DFT results

crystal & space group & theory & mean atoms-in-molecules (AIM) charge on K [e] & mean atoms-in-molecules (AIM) charge on Pb [e] & mean atoms-in-molecules (AIM) charge on Co [e] & mean atoms-in-molecules (AIM) charge on Cl [e] \\
\hline
KPbCoCl5 & C2/c & r2SCAN+U+rVV10 & 0.88 & 1.35 & 1.24 & -0.69 \\